First-principles data

Q: What does r2SCAN+rVV10 give for AgSn3Te4 (P2/c)?
A: The energy of formation is -0.2 eV per atom.

Task: estimate the r²SCAN result for triclinic V2Mg2O7.
Answer: energy of formation -2.7 eV per atom
In experiments on V2Mg2O7 (P-1), the formation enthalpy is -2835.9 kJ/mol (triclinic, 298 K).

Task: estimate the r²SCAN result for Zn2Pd3Mg3 (R3m).
Answer: energy of formation -0.5 eV per atom

Q: What does r2SCAN+rVV10 give for Sn2HfSe4 (R-3m)?
A: The energy of formation is -0.9 eV per atom.